Simulation summary

We ran r2SCAN+rVV10 on trigonal KAgTcBr6 (P-31c, #163) and found that its ab-plane hole mass is 23 m_0. When CsRbTeF6 (P3) is calculated with r2SCAN, the ab-plane hole mass is 8.2 m_0 and the hole effective mass along c is 16 m_0. We ran r2SCAN+U on triclinic CaMn2Cm2Ti2O12 (P1, #1) and found that its m*_h,a is 4.1 m_0. We ran r2SCAN on monoclinic Sc2TiS4 (C2/m, #12) and found that its hole effective mass along the b axis is 0.84 m_0, its effective mass of holes at 13° to the bc-plane normal is 1.3 m_0 and its m_h at 13° to [001] is 4.5 m_0. We ran r2SCAN+rVV10 on trigonal RbLiZrBr6 (P-31c, #163) and found that its ab-plane hole mass is 6.2 m_0 and its hole effective mass along c is 35 m_0. We ran r2SCAN+rVV10 on monoclinic Cs2FeGaS4 (C2, #5) and found that its hole effective mass at 7° from [10−1] is 4.0 m_0, its hole effective mass at 22° from [101] is 9.6 m_0 and its hole effective mass along the b axis is 14 m_0. When rhombohedral RbIrTe2 (R-3m, #166) is calculated with r2SCAN+rVV10, the ab-plane hole mass is 0.82 m_0 and the hole effective mass along c is 2.5 m_0. When rhombohedral Li6CoBr6Cl2 (R-3m, #166) is calculated with r2SCAN+U, the ab-plane hole mass is 1.8 m_0 and the hole effective mass along c is 1.8 m_0. When rhombohedral Rb4SrCl6 (R-3c, #167) is calculated with r2SCAN+rVV10, the ab-plane hole mass is 17 m_0 and the hole effective mass along c is 26 m_0. We ran r2SCAN+rVV10 on trigonal barium arsenide (P-3m1, #164) and found that its ab-plane hole mass is 1.5 m_0 and its hole effective mass along c is 0.21 m_0. When orthorhombic Bi3CrO7 (C222_1, #20) is calculated with r2SCAN+U, the m*_h,a is 1.8 m_0, the hole effective mass along the b axis is 4.7 m_0 and the hole effective mass along c is 6.5 m_0. When orthorhombic calcium zirconate (Pbam, #55) is calculated with r2SCAN, the hole effective mass along the b axis is 2.1 m_0, the m*_h,a is 2.3 m_0 and the hole effective mass along c is 4.5 m_0. When monoclinic Rb2Sc2NpTe6 (C2/m, #12) is calculated with r2SCAN+rVV10, the m*_h,a is 0.59 m_0, the hole effective mass along the b axis is 0.82 m_0 and the hole effective mass perpendicular to the ab plane is 46 m_0. When rhombohedral Cs2MnInCl6 (R-3m, #166) is calculated with r2SCAN+U+rVV10, the ab-plane hole mass is 0.71 m_0. We ran r2SCAN+rVV10 on triclinic C18H18SiSn (P-1, #2) and found that its hole mass m_h at 20° off the b-axis is 6.2 m_0, its hole effective mass at 11° from [1−11] is 13 m_0 and its hole effective mass at 6° from [10−1] is 20 m_0. When Mn2(HPO3)F2 (Pnma) is calculated with r2SCAN+U, the hole effective mass along c is 14 m_0, the hole effective mass along the b axis is 25 m_0 and the m*_h,a is 34 m_0.